| Compound | Symmetry | Functional | Remark | Surface formation energy [J m-2] |
|---|---|---|---|---|
| BiMg2VO6(221) surface | Cmcm | r2SCAN | - | 0.84 |
| copper(II) metavanadate(100) surface | P21/c | r2SCAN | perhaps lowered by a distortion | 0.48 |
| HfTi2Au6(211) surface | Immm | r2SCAN | - | 1.60 |
| KNb5O13(100) surface | Fmmm | r2SCAN | - | 0.33 |